DFT results

formula & case & functional & remark & result \\
\hline
amorphous TiO2 film surface with an areal OH density of 4.1/nm² & (benzene)(1,3-cyclohexadiene)ruthenium adsorbed, 1.46 nm² supercell & transition-state theory on rev-vdW-DF2//r2SCAN+rVV10 & not checked against measurements; one patch of a glass that a learned potential made & activation energy of non-dissociative desorption at 250 °C (Arrhenius) 0.84 eV; log10 of the first-order rate constant for molecular desorption in s⁻¹ at 150 °C 7.8; log10 of the first-order rate constant for molecular desorption in s⁻¹ at 250 °C 9.7; log10 of the first-order rate constant for molecular desorption in s⁻¹ at 350 °C 11.0; log10 of the first-order rate constant for molecular desorption in s⁻¹ at 450 °C 11.9 \\
amorphous HfO2 with 6.7 OH per nm² & pentakis(dimethylamido)tantalum adsorbed, 1.19 nm² cell & transition-state theory on optB88-vdW//r2SCAN+rVV10 & not checked against measurements; a lower, reacted state exists; one patch of a glass that a learned potential made & activation energy of non-dissociative desorption at 250 °C (Arrhenius) 1.34 eV; log10 of the first-order rate constant for molecular desorption in s⁻¹ at 150 °C 4.2; log10 of the first-order rate constant for molecular desorption in s⁻¹ at 250 °C 7.3; log10 of the first-order rate constant for molecular desorption in s⁻¹ at 350 °C 9.3; log10 of the first-order rate constant for molecular desorption in s⁻¹ at 450 °C 10.8 \\
methylated amorphous SiO2 with 2.8 × 10¹⁴ Si-CH3/cm² and 1.4 × 10¹⁴ OH/cm² (SiOCH model) & benzoic acid adsorbed, 1.45 nm² supercell & transition-state theory on ωB97M-V//r2SCAN+rVV10 & not checked against measurements; one patch of a glass that a learned potential made; the slab may have a lower form & activation energy of non-dissociative desorption at 250 °C (Arrhenius) 0.81 eV; log10 of the first-order rate constant for molecular desorption in s⁻¹ at 150 °C 8.4; log10 of the first-order rate constant for molecular desorption in s⁻¹ at 250 °C 10.2; log10 of the first-order rate constant for molecular desorption in s⁻¹ at 350 °C 11.5; log10 of the first-order rate constant for molecular desorption in s⁻¹ at 450 °C 12.3 \\
amorphous Al2O3 film surface with an areal OH density of 7.2/nm² & tetrakis(dimethylamido)titanium adsorbed, 1.11 nm² supercell & transition-state theory on ωB97M-V//r2SCAN+rVV10 & not checked against measurements; one patch of a glass that a learned potential made; the slab has a lower form & activation energy of non-dissociative desorption at 250 °C (Arrhenius) 1.54 eV; log10 of the first-order rate constant for molecular desorption in s⁻¹ at 150 °C 4.0; log10 of the first-order rate constant for molecular desorption in s⁻¹ at 250 °C 7.5; log10 of the first-order rate constant for molecular desorption in s⁻¹ at 350 °C 9.9; log10 of the first-order rate constant for molecular desorption in s⁻¹ at 450 °C 11.6 \\
a-MoO3 with 4.1 OH/nm² (Mo native oxide model) & bis(acetylacetonato)dioxomolybdenum adsorbed, 1.46 nm² supercell & transition-state theory on optB88-vdW//r2SCAN+rVV10 & not checked against measurements; one patch of a glass that a learned potential made & activation energy of non-dissociative desorption at 250 °C (Arrhenius) 1.85 eV; log10 of the first-order rate constant for molecular desorption in s⁻¹ at 150 °C -2.9; log10 of the first-order rate constant for molecular desorption in s⁻¹ at 250 °C 1.3; log10 of the first-order rate constant for molecular desorption in s⁻¹ at 350 °C 4.2; log10 of the first-order rate constant for molecular desorption in s⁻¹ at 450 °C 6.2 \\
NH2/NH3-terminated AlN(0001), with NH2 on 3/4 and NH3 on 1/4 of the topmost Al atoms & (benzene)(1,3-cyclohexadiene)ruthenium adsorbed, 1.00 nm² supercell & transition-state theory on ωB97M-V//r2SCAN+rVV10 & not checked against measurements; the polar slab has an unscreened field & activation energy of non-dissociative desorption at 250 °C (Arrhenius) 0.63 eV; log10 of the first-order rate constant for molecular desorption in s⁻¹ at 150 °C 9.7; log10 of the first-order rate constant for molecular desorption in s⁻¹ at 250 °C 11.2; log10 of the first-order rate constant for molecular desorption in s⁻¹ at 350 °C 12.1; log10 of the first-order rate constant for molecular desorption in s⁻¹ at 450 °C 12.8 \\
bare Ru(0001) & MoCl5 adsorbed on a full inhibitor layer of ethanol (bound by EtOH → C2H5O* + ½ H2; 5.7 per nm²), less one molecule per cell,, 1.57 nm² cell & transition-state theory on optB88-vdW//r2SCAN+rVV10 & not checked against measurements; the inhibitors move aside, over an unknown barrier; with estimated vibrations & activation energy of non-dissociative desorption at 400 °C (Arrhenius) 4.17 eV; log10 of the first-order rate constant for molecular desorption in s⁻¹ at 250 °C -21.6; log10 of the first-order rate constant for molecular desorption in s⁻¹ at 400 °C -12.6; log10 of the first-order rate constant for molecular desorption in s⁻¹ at 550 °C -6.9 \\
W native oxide, modeled as a-WO3 with 4.1 OH/nm² & tricarbonyl(2,3-dimethylbutadiene)ruthenium adsorbed, 1.46 nm² supercell & transition-state theory on r2SCAN+rVV10 & not checked against measurements; one patch of a glass that a learned potential made & activation energy of non-dissociative desorption at 250 °C (Arrhenius) 0.73 eV; log10 of the pre-exponential for desorption of the adsorbed molecule without reaction, in s⁻¹, at 250 °C 18.3; log10 of the first-order rate constant for molecular desorption in s⁻¹ at 150 °C 9.6; log10 of the first-order rate constant for molecular desorption in s⁻¹ at 250 °C 11.3; log10 of the first-order rate constant for molecular desorption in s⁻¹ at 350 °C 12.4; log10 of the first-order rate constant for molecular desorption in s⁻¹ at 450 °C 13.1 \\
a-Si3N4 slab terminated by NH2 (4.3 nm⁻²) and NH (4.3 nm⁻²) & tetrakis(tert-butoxo)hafnium adsorbed on a full inhibitor layer of acetic acid (bound by AcOH + NH2* → C2H3O2* + NH3; 4.3 per nm²), 1.16 nm² supercell & transition-state theory on optB88-vdW//r2SCAN+rVV10 & not checked against measurements; crowded by its periodic images; one patch of a glass that a learned potential made; the slab has a lower form; with estimated vibrations & activation energy of non-dissociative desorption at 250 °C (Arrhenius) 1.22 eV; log10 of the first-order rate constant for molecular desorption in s⁻¹ at 150 °C 6.2; log10 of the first-order rate constant for molecular desorption in s⁻¹ at 250 °C 9.0; log10 of the first-order rate constant for molecular desorption in s⁻¹ at 350 °C 10.9 \\
TiN (100), bare & ethanethiol adsorbed, 1.16 nm² supercell & transition-state theory on optB88-vdW//r2SCAN+rVV10 & not checked against measurements & activation energy of non-dissociative desorption at 250 °C (Arrhenius) 0.74 eV; log10 of the first-order rate constant for molecular desorption in s⁻¹ at 150 °C 7.6; log10 of the first-order rate constant for molecular desorption in s⁻¹ at 250 °C 9.3; log10 of the first-order rate constant for molecular desorption in s⁻¹ at 350 °C 10.4; log10 of the first-order rate constant for molecular desorption in s⁻¹ at 450 °C 11.2 \\
clean (110) surface of molybdenum & MoO2Cl2 adsorbed on a full inhibitor layer of methoxytrimethylsilane (bound by SiMe3(OMe) → SiC4H11O* + ½ H2; 2.6 per nm²), less one molecule per cell,, 1.54 nm² supercell & transition-state theory on rev-vdW-DF2//r2SCAN+rVV10 & not checked against measurements; with estimated vibrations & activation energy of non-dissociative desorption at 400 °C (Arrhenius) 4.91 eV; log10 of the first-order rate constant for molecular desorption in s⁻¹ at 250 °C -29.1; log10 of the first-order rate constant for molecular desorption in s⁻¹ at 400 °C -18.6; log10 of the first-order rate constant for molecular desorption in s⁻¹ at 550 °C -11.9 \\
hydroxylated monoclinic ZrO2(-111), with 4.5 bridging OH per nm² & bis(ethylcyclopentadienyl)ruthenium adsorbed on a full inhibitor layer of (dimethylamino)trimethylsilane (bound by SiMe3(NMe2) + H* → SiC3H9* + C2H7N; 3.0 per nm²), less one molecule per cell,, 1.33 nm² cell & transition-state theory on HSE06-D3(BJ)//r2SCAN+rVV10 & not checked against measurements; with estimated vibrations & activation energy of non-dissociative desorption at 250 °C (Arrhenius) 1.06 eV; log10 of the first-order rate constant for molecular desorption in s⁻¹ at 150 °C 5.6; log10 of the first-order rate constant for molecular desorption in s⁻¹ at 250 °C 8.0; log10 of the first-order rate constant for molecular desorption in s⁻¹ at 350 °C 9.6 \\
bare Cu(111) & RuO4 adsorbed on a full inhibitor layer of methanethiol (bound by MeSH → CH3S* + ½ H2; 6.1 per nm²), less one molecule per cell,, 1.48 nm² cell & transition-state theory on r2SCAN+rVV10 & not checked against measurements; the inhibitors move aside, over an unknown barrier; with estimated vibrations & activation energy of non-dissociative desorption at 250 °C (Arrhenius) 3.00 eV; log10 of the pre-exponential for desorption of the adsorbed molecule without reaction, in s⁻¹, at 250 °C 17.0; log10 of the first-order rate constant for molecular desorption in s⁻¹ at 150 °C -18.7; log10 of the first-order rate constant for molecular desorption in s⁻¹ at 250 °C -11.9; log10 of the first-order rate constant for molecular desorption in s⁻¹ at 350 °C -7.3 \\
model native oxide of Cu: Cu2O(100), bridging OH coverage 5.6 per nm² & tetrakis(dimethylamido)titanium adsorbed, 1.43 nm² supercell & transition-state theory on optB88-vdW//r2SCAN+rVV10 & not checked against measurements & activation energy of non-dissociative desorption at 250 °C (Arrhenius) 1.11 eV; log10 of the first-order rate constant for molecular desorption in s⁻¹ at 150 °C 5.6; log10 of the first-order rate constant for molecular desorption in s⁻¹ at 250 °C 8.2; log10 of the first-order rate constant for molecular desorption in s⁻¹ at 350 °C 9.9; log10 of the first-order rate constant for molecular desorption in s⁻¹ at 450 °C 11.1 \\
clean (110) surface of tungsten & FC6H4NH2 adsorbed, 1.13 nm² supercell & transition-state theory on r2SCAN+rVV10 & - & activation energy of non-dissociative desorption at 250 °C (Arrhenius) 3.55 eV; log10 of the pre-exponential for desorption of the adsorbed molecule without reaction, in s⁻¹, at 250 °C 19.6; log10 of the first-order rate constant for molecular desorption in s⁻¹ at 150 °C -22.7; log10 of the first-order rate constant for molecular desorption in s⁻¹ at 250 °C -14.6; log10 of the first-order rate constant for molecular desorption in s⁻¹ at 350 °C -9.1; log10 of the first-order rate constant for molecular desorption in s⁻¹ at 450 °C -5.2 \\
amorphous Ta2O5 with 4.7 OH per nm² & acetylacetone (enol) adsorbed, 1.27 nm² cell & transition-state theory on r2SCAN+rVV10 & not checked against measurements; one patch of a glass that a learned potential made; the slab has a lower form & activation energy of non-dissociative desorption at 250 °C (Arrhenius) 1.26 eV; log10 of the pre-exponential for desorption of the adsorbed molecule without reaction, in s⁻¹, at 250 °C 19.0; log10 of the first-order rate constant for molecular desorption in s⁻¹ at 150 °C 4.0; log10 of the first-order rate constant for molecular desorption in s⁻¹ at 250 °C 6.9; log10 of the first-order rate constant for molecular desorption in s⁻¹ at 350 °C 8.8; log10 of the first-order rate constant for molecular desorption in s⁻¹ at 450 °C 10.2 \\
Si(100)-(2×1), with one H on each dimer atom & (1,3-cyclohexadiene)(p-cymene)ruthenium adsorbed, 1.18 nm² cell & transition-state theory on optB88-vdW//r2SCAN+rVV10 & not checked against measurements; crowded by its periodic images & activation energy of non-dissociative desorption at 250 °C (Arrhenius) 0.92 eV; log10 of the first-order rate constant for molecular desorption in s⁻¹ at 150 °C 7.3; log10 of the first-order rate constant for molecular desorption in s⁻¹ at 250 °C 9.4; log10 of the first-order rate constant for molecular desorption in s⁻¹ at 350 °C 10.8; log10 of the first-order rate constant for molecular desorption in s⁻¹ at 450 °C 11.8 \\